Computed values

| crystal | case | method | remark | E_reaction (passivation, N2 reservoir) at EF = E_midgap of amorphous HfO2, negative for exothermic [eV] | reaction energy of passivation by NH3 with release of 3/2 H2, Fermi level at midgap of amorphous HfO2 (negative = exothermic) [eV] |
|---|---|---|---|---|---|
| V_O with added N near the a-HfO2/a-SiO2 interface | 0.3 Å deep in a-HfO2, measured from interface 1 | HSE06 | one site in one model; a lower structure may be missing; not checked against measurements | -0.38 | 0.74 |